DFT results

polar orthorhombic (Pca21) ZrO2 with Si on 6.25% of the cation sites (clamped to the polar phase's (111) plane at -1% biaxial strain, in its own lowest orientation, one quasi-random Zr30Si2O64 cell) was studied in DFT-LDA (remark: not checked against measurements), where its shortest cell edge in the pseudocubic setting equals 4.969 Å, its intermediate pseudo-cubic cell parameter equals 4.982 Å and its longest pseudocubic lattice parameter equals 5.228 Å.
Within DFT-LDA, the P42/nmc tetragonal modification of ZrO2 (coherent with the (001) plane of the polar phase at 0% biaxial strain, in its own most stable orientation) (remark: not checked against measurements) is found to have a shortest cell edge in the pseudocubic setting of 5.016 Å, an intermediate pseudo-cubic cell parameter of 5.022 Å and a longest pseudocubic lattice parameter of 5.213 Å.
ZrO2:Er (6.25 cat%) in the monoclinic P21/c phase with compensating V_O on 1.56% of sites (zero pressure, one Zr30Er2O63 SQS) was studied in DFT-LDA (remark: not checked against measurements), where its shortest cell edge in the pseudocubic setting equals 5.118 Å, its intermediate pseudo-cubic cell parameter equals 5.181 Å and its longest pseudocubic lattice parameter equals 5.266 Å.
orthorhombic antipolar ZrO2 (space group No. 61, Pbca) containing magnesium on 3.12% of its cation sites and charge-balancing oxygen vacancies on 1.56% of its O sites (coherent with the (111) plane of the polar phase at -1% biaxial strain, in its own most stable orientation, one SQS supercell (Zr31MgO63)) was studied in r2SCAN meta-GGA (remark: not checked against measurements), where its shortest cell edge in the pseudocubic setting equals 5.036 Å, its intermediate pseudo-cubic cell parameter equals 5.090 Å and its longest pseudocubic lattice parameter equals 5.253 Å.
Sc/Nb co-doped orthorhombic Pbcn HfO2 with 3.12% Sc and 3.12% Nb on the cation sites (zero pressure, one Hf30ScNbO64 SQS) was studied in GGA-PBEsol (remark: not checked against measurements), where its shortest cell edge in the pseudocubic setting equals 4.898 Å, its intermediate pseudo-cubic cell parameter equals 5.195 Å and its longest pseudocubic lattice parameter equals 5.713 Å.
tetragonal (P42/nmc) HfO2 with Pb on 9.38% of the cation sites and compensating vacancies on 4.69% of the O sites (stress-free, one quasi-random Hf29Pb3O61 cell) was studied in HSE06 hybrid DFT (remark: not checked against measurements; the tetragonal cell is distorted, and is tetragonal only on average), where its shortest cell edge in the pseudocubic setting equals 5.111 Å, its intermediate pseudo-cubic cell parameter equals 5.118 Å and its longest pseudocubic lattice parameter equals 5.181 Å.
m-Hf0.5Zr0.5O2 (P21/c) (coherent with the (101) plane of the polar phase at -1% biaxial strain, in its own most stable orientation, one SQS supercell (Hf16Zr16O64)) was studied in DFT-LDA (remark: not checked against measurements; the monoclinic phase is strongly distorted), where its shortest cell edge in the pseudocubic setting equals 4.947 Å, its intermediate pseudo-cubic cell parameter equals 5.135 Å and its longest pseudocubic lattice parameter equals 5.417 Å.
antipolar orthorhombic (Pbca) HfO2 doped with 6.25 cat.% Ti (coherent with the (111) plane of the polar phase at -3% biaxial strain, in its own most stable orientation, one SQS supercell (Hf30Ti2O64)) was studied in GGA-PBEsol (remark: not checked against measurements), where its shortest cell edge in the pseudocubic setting equals 4.924 Å, its intermediate pseudo-cubic cell parameter equals 4.982 Å and its longest pseudocubic lattice parameter equals 5.148 Å.
tetragonal (P42/nmc) ZrO2 with Ce on 12.5% of the cation sites, with the dopants filling adjacent cation planes in turn, normal to the polar phase's c axis (stress-free, Zr28Ce4O64 cell) was studied in GGA-PBEsol, where its shortest cell edge in the pseudocubic setting equals 5.112 Å, its intermediate pseudo-cubic cell parameter equals 5.119 Å and its longest pseudocubic lattice parameter equals 5.205 Å.
monoclinic Hf0.5Zr0.5O2 (P21/c) alloyed with Ce at 9.38% of the metal sites (zero pressure, one Zr15Hf14Ce3O64 SQS) was studied in DFT-LDA (remark: not checked against measurements), where its shortest cell edge in the pseudocubic setting equals 5.116 Å, its intermediate pseudo-cubic cell parameter equals 5.190 Å and its longest pseudocubic lattice parameter equals 5.267 Å.
the tetragonal polymorph of Hf0.5Zr0.5O2 (P42/nmc) with germanium replacing 6.25% of the host cations (coherent with the (111) plane of the polar phase at +1% biaxial strain, in its own most stable orientation, one SQS supercell (Hf15Zr15Ge2O64)) was studied in r2SCAN meta-GGA (remark: not checked against measurements; the tetragonal cell is distorted, and is tetragonal only on average), where its shortest cell edge in the pseudocubic setting equals 5.052 Å, its intermediate pseudo-cubic cell parameter equals 5.112 Å and its longest pseudocubic lattice parameter equals 5.237 Å.
Within DFT-LDA, Lu,Nb co-doped antipolar orthorhombic Pbca HfO2 with 3.12% Lu and 3.12% Nb on the cation sites (zero pressure, one Hf30LuNbO64 SQS) (remark: not checked against measurements) is found to have a shortest cell edge in the pseudocubic setting of 4.950 Å, an intermediate pseudo-cubic cell parameter of 5.003 Å and a longest pseudocubic lattice parameter of 5.178 Å.